(0001)-oriented titanium with a clean surface, etch step CH3F(g) → CH3 (on 3 Ti) + F (on 3 Ti) (CH3F breaking its C-F bond), 1.19 nm² cell by transition-state theory on rev-vdW-DF2//r2SCAN+rVV10 (remark: not checked against measurements; its electronic state is in doubt; r2SCAN+rVV10's magnetism here may be an artefact) → log10 of the rate of crossing the barrier in s⁻¹ (from the gas at 1 Torr, per free site, 600 °C) 4.7, log10 of the rate constant of crossing the barrier in s⁻¹ (from the adsorbed state, 25 °C) 9.6, log10 of the rate constant of crossing the barrier in s⁻¹ (from the adsorbed state, 250 °C) 11.1, log10 of the rate constant of crossing the barrier in s⁻¹ (from the adsorbed state, 600 °C) 11.9
CCCCC(ads) → CCC(ads) + C2(ads) on RhSi(011) with Si termination, MnP structure type, axes b < a < c by RPBE//rev-vdW-DF2 (remark: a much lower path may exist) → activation barrier from the adsorbed reactant 1.97 eV
complexation of aqueous [WO$_{2}$F$_{2}$(H$_{2}$O)$_{2}$] by HF to form [WOF$_{3}$(OH)(H$_{2}$O)] with loss of H$_{2}$O by LC-ωPBE-D3(BJ)/SMD//B3LYP-D4 with no outer waters (remark: not checked against measurements, and ωB97M-V/SMD's mean absolute error on binding constants is 8.1 log units) → log10 of the equilibrium constant at 25 °C 4.2
near-interface V_N, Si$_{3}$N$_{4}$ on the polar faces of Al$_{0.25}$Ga$_{0.75}$N, 1.8 Å into the amorphous Si3N4 from interface 2, the N face, (000-1), of Al0.25Ga0.75N against Si3N4, at a site bonded to 3 Si by HSE06 (remark: one site in one model) → net spin moment (charge state +1) 0.00 μB, shortest distance across the vacancy, Si-Si (charge state +1) 2.53 Å